Computed values

| compound | symmetry | functional | result |
|---|---|---|---|
| MnPdTe3 | Pm | r²SCAN+rVV10 | sizes of spin moments (with spin-orbit coupling, Mn) 3.87 μB; net spin moment (with spin-orbit coupling) 3.40 μB per formula unit |
| orthorhombic SnNb2F11 | Ibam, no. 72 | r²SCAN | sizes of spin moments (with spin-orbit coupling, Nb) 0.24 μB; net spin moment (with spin-orbit coupling) 1.00 μB per formula unit |